Calculated properties

## a 4-atom Ru cluster on TiN(111), with a full layer of NH in the places of the next N, lowest form found, unreacted with the surface
RPBE results
remark: the same calculation in r2SCAN+rVV10 missed its lab check; the intact adatom is only metastable; rests on an intact structure that is metastable against reacting with the surface; an idealized termination
cluster binding energy per atom vs. separated adatoms on the surface (positive = bound): 0.67 eV